Simulation summary

| compound | case | functional | remark | result |
|---|---|---|---|---|
| amorphous SiO2 with 4.1 OH per nm² | reaction [C2H3O2]* + Ru(PhEt)(Et-chd) → [C2H3O2]Ru(PhEt)* + Et-chd (Ru(PhEt)(Et-chd) = (1-ethyl-1,4-cyclohexadiene)(ethylbenzene)ruthenium) at a full inhibitor layer of acetic acid (bound by AcOH + OH* → C2H3O2* + H2O; 3.4 per nm²), less one molecule per cell,, 1.45 nm² cell, gas at 10 Pa | transition-state theory on rev-vdW-DF2//r²SCAN+rVV10 | not checked against measurements; crowded by its periodic images; from a constrained structure, not a true saddle; one patch of a glass that a learned potential made; the products lie above the transition state; the slab has a lower form; with estimated vibrations | log10 of net reaction events per site per second at 150 °C, disregarding competing reactions -24.8; log10 of net reaction events per site per second at 250 °C, disregarding competing reactions -20.5; log10 of net reaction events per site per second at 350 °C, disregarding competing reactions -17.5 |
| a-Al2O3 surface covered with fluorine at 7.2 atoms/nm² | reaction MoO2Cl2 → MoO2Cl* + Cl* at a full inhibitor layer of aniline (bound by aniline → aniline*; 0.9 per nm²), 1.11 nm² slab cell, gas phase at 10 Pa | transition-state theory on optB88-vdW//r²SCAN+rVV10 | not checked against measurements; from a constrained structure, not a true saddle; in the adsorbed product the ligand only bridges to the surface; one patch of a glass that a learned potential made; the constraint may raise the top; the product can fall back, so it assumes a further step that takes 1 s; the slab has a lower form; with estimated vibrations | log10 of net reaction events per site per second at 250 °C, disregarding competing reactions -8.2; log10 of net reaction events per site per second at 400 °C, disregarding competing reactions -9.4; log10 of net reaction events per site per second at 550 °C, disregarding competing reactions -10.0 |
| bare (111) face of copper | reaction [C5H7O2]* + Hf(OiPr)4 → OiPr* + [C5H7O2]Hf(OiPr)3* (Hf(OiPr)4 = tetraisopropoxohafnium) at a full inhibitor layer of acetylacetone (enol) (bound by Hacac → C5H7O2* + ½ H2; 2.7 per nm²), 1.48 nm² slab cell, gas phase at 10 Pa | transition-state theory on r²SCAN+rVV10 | not checked against measurements; a product has no bond to the surface, and might desorb; an unconfirmed saddle; the product can fall back, so it assumes a further step that takes 1 s; with estimated vibrations | log10 of net reaction events per site per second at 150 °C, disregarding competing reactions -3.1; log10 of net reaction events per site per second at 250 °C, disregarding competing reactions -5.5; log10 of net reaction events per site per second at 350 °C, disregarding competing reactions -7.1 |
| Cu2O(100) with 5.6×10¹⁴ cm⁻² bridging OH (copper native oxide model) | reaction Hf(NMe2)4 → Hf(NMe2)3* + NMe2* (Hf(NMe2)4 = tetrakis(dimethylamido)hafnium) at a full inhibitor layer of ethanol (bound by EtOH + OH* → C2H5O* + H2O; 5.6 per nm²), less one molecule per cell,, 1.43 nm² slab cell, gas phase at 10 Pa | transition-state theory on optB88-vdW//r²SCAN+rVV10 | not checked against measurements; an unconfirmed saddle; other bonds change too; the product can fall back, so it assumes a further step that takes 1 s; with estimated vibrations | log10 of net reaction events per site per second at 150 °C, disregarding competing reactions -25.0; log10 of net reaction events per site per second at 250 °C, disregarding competing reactions -24.0; log10 of net reaction events per site per second at 350 °C, disregarding competing reactions -23.2 |
| bare (110) face of tungsten | reaction [C5H14NSi]* + Ta(NMe2)5 → NMe2* + [C5H14NSi]Ta(NMe2)4* (Ta(NMe2)5 = pentakis(dimethylamido)tantalum) at a full inhibitor layer of (dimethylamino)trimethylsilane (bound by SiMe3(NMe2) → SiC5H14N* + ½ H2; 2.0 per nm²), 1.48 nm² slab cell, gas phase at 10 Pa | transition-state theory on rev-vdW-DF2//r²SCAN+rVV10 | not checked against measurements; from a constrained structure, not a true saddle; the final products' energy is unknown; with estimated vibrations | log10 of net reaction events per site per second at 150 °C, disregarding competing reactions -54.3; log10 of net reaction events per site per second at 250 °C, disregarding competing reactions -45.1; log10 of net reaction events per site per second at 350 °C, disregarding competing reactions -38.8 |
| bare (0001) face of ruthenium | reaction RuO4 → RuO3* + O* at a full inhibitor layer of trimethoxy(propyl)silane (bound by Si(nPr)(OMe)3 → SiC6H15O3* + ½ H2; 1.9 per nm²), 1.57 nm² slab cell, gas phase at 10 Pa | transition-state theory on rev-vdW-DF2//r²SCAN+rVV10 | not checked against measurements; a structure isn't fully relaxed; from a constrained structure, not a true saddle; its electronic state is in doubt; with estimated vibrations | log10 of net reaction events per site per second at 150 °C, disregarding competing reactions 4.3; log10 of net reaction events per site per second at 250 °C, disregarding competing reactions 4.3; log10 of net reaction events per site per second at 350 °C, disregarding competing reactions 4.2 |
| Si(110), with one H on each top Si atom | reaction Si2H6 → SiH2(SiH3)* + H* (opening one of the surface's Si-Si bonds), 1.25 nm² cell, gas at 10 Pa | transition-state theory on optB88-vdW//r²SCAN+rVV10 | r2SCAN+rVV10 missed its lab check on sticking probabilities; the product can fall back, so it assumes a further step that takes 1 s; with estimated vibrations | log10 of net reaction events per site per second at 150 °C, disregarding competing reactions -25.5; log10 of net reaction events per site per second at 250 °C, disregarding competing reactions -20.5; log10 of net reaction events per site per second at 350 °C, disregarding competing reactions -18.3; log10 of net reaction events per site per second at 450 °C, disregarding competing reactions -17.4 |
| a-TiO2 slab with 4.1 surface OH per nm² | reaction [C2H5O]* + MoO2Cl2 → Cl* + [C2H5O]MoO2Cl at a full inhibitor layer of ethanol (bound by EtOH + OH* → C2H5O* + H2O; 4.1 per nm²), 1.46 nm² slab cell, gas phase at 10 Pa | transition-state theory on ωB97M-V//r²SCAN+rVV10 | not checked against measurements; in the adsorbed product the ligand only bridges to the surface; no saddle was found; one patch of a glass that a learned potential made; the products lie above the transition state; with estimated vibrations | log10 of net reaction events per site per second at 250 °C, disregarding competing reactions 4.1; log10 of net reaction events per site per second at 400 °C, disregarding competing reactions 4.1; log10 of net reaction events per site per second at 550 °C, disregarding competing reactions 4.0 |